Calculated properties

Compound & Symmetry & System & Method & Result \\
\hline
MgFeH4 & Cmcm & - & DFT (r2SCAN) & ρ 3.32 g/cm³; energy relative to competing phases 141 meV per atom; cohesive energy (E$_{coh}$) 2.72 eV per atom \\
KCoFe3O7 & P3 & element: Co & PBEsol+U+V (U and V by linear response) & maximum atomic moment m$_{max}$ within PBEsol+U+V 3.85 μB \\
Ba$_{2}$Pb$_{2}$BiO$_{8}$ & C2/m & - & DFT (r2SCAN) & formation energy -1.68 eV per atom \\
CsZnNiF$_{6}$ & Imma & - & DFT (r2SCAN) & maximum local magnetic moment 0.84 μB; μ$_{0M}$ 0.00 T; energetic preference for ferromagnetism over the lowest-lying alternative ordering -53 meV per magnetic atom \\
V3CoB2 & Pmm2 & - & DFT (r2SCAN) & maximum local magnetic moment 1.56 μB; μ$_{0M}$ 0.42 T; absolute spin polarisation at the Fermi level 54 %; energetic preference for ferromagnetism over the lowest-lying alternative ordering 21 meV per magnetic atom \\
CsRbSnI$_{6}$ & P42$_{1}$2 & - & r²SCAN+rVV10 & magnetic moment 0.00 μB/atom \\
Ba$_{2}$FeUO$_{6}$ & Fm-3m & - & r²SCAN+U & formation energy -3.11 eV per atom \\
Li2CrO3 & Fdd2 & - & r²SCAN+U & calculated band gap E$_{g}$ 0.62 eV \\
RbBBrF$_{3}$ & C2/m & - & DD-r²SCANH with spin-orbit coupling & DD-r²SCANH direct–fundamental gap difference E$_{g}$,dir − E$_{g}$ 0.00 eV \\
tetragonal CsZn4SbAs2 & #123 & - & DFT (r2SCAN) & ρ 5.59 g/cm³; energy relative to competing phases 15 meV per atom; cohesive energy (E$_{coh}$) 2.19 eV per atom; total DOS at the Fermi energy 0.03 per eV per atom \\
MoBr$_{3}$ & C2/m & - & rev-vdW-DF2 & maximum local magnetic moment 1.16 μB; μ$_{0M}$ 0.00 T; energetic preference for ferromagnetism over the lowest-lying alternative ordering -84 meV per magnetic atom \\
FeSn$_{3}$ & Cmce & - & DFT (PBE) & cell volume per atom 22.0 Å^3/atom \\
MoSi2-type Zr$_{2}$Pd & I4/mmm & - & DFT (r2SCAN) & rigidity modulus 50 GPa; elastic modulus 133 GPa \\
K3VO4 & P-1 & - & hybrid DFT (HSE06) & calculated E$_{g}$ (direct) 5.69 eV \\
monoclinic Ga2TiI6 & #14 & - & r²SCAN+D4 & ρ 4.94 g/cm³; energy relative to competing phases 71 meV per atom \\
SrLa$_{3}$Co$_{2}$O$_{8}$ & Cm & - & PBE+U & ρ 6.57 g/cm³ \\